Simulation summary

We ran SCC-DFTB+LJ (tight binding) on C26H34N4 in No. 2 (external pressure of 2 GPa) (remark: doubtful) and found that its mean electron effective mass is 5.55 m_e.
We ran DD-RSH-CAM on Mg2GaAl3O8 in No. 160 ((10-10) plane strained biaxially by -2.4%) and found that its calculated band gap is 7.88 eV.
We ran MS-B86bl on LuPt2Al2 in No. 129 and found that its formation energy is -1.11 eV/atom.
When TlSbF6 in R-3m (started as R-3m) is calculated with PET-MAD-S 1.6 (machine-learned potential), the elastic constant C44 is 5.20 GPa, the Poisson's ratio (Hill average) is 0.302, the longitudinal speed of sound in a polycrystal is 2.432 km/s, the transverse speed of sound in a polycrystal is 1.295 km/s and the elastic Debye temperature is 168.1 K.
When Ta3Zr2CN4 in No. 156 is calculated with r2SCAN+SOC, the volume is 11.5 Å³/atom.
When MnAl6Sn2 in P-62m is calculated with LDA (VWN), the net magnetic moment is 0.04 μB/atom.
When Cd2Be3O5 in No. 119 is calculated with PBEsol (remark: doubtful), the hole mass (harmonic mean over directions) is 0.698 m_e.
We ran BLYP on MoFe2Pt3 in No. 123 and found that its net magnetic moment is 1.09 μB/atom.